Simulation summary

amorphous SiO2 surface with 4.1 OH groups per nm², band of the Si-O stretch of OH bonded to Si (the lower in wavenumber of 2 such; one mode per cell) at the reacting site before the step O-H* + O-SiH3* → (O)2SiH2* + H2 (earlier: SiH3(NiPr2) binds at O-H and loses NiPr2 as HNiPr2), 1.5 nm² surface cell by GGA-PBEsol (remark: such values missed their lab check in r2SCAN+rVV10; one small patch, and a learned potential made the glass) => ν̃_harm 908 cm⁻¹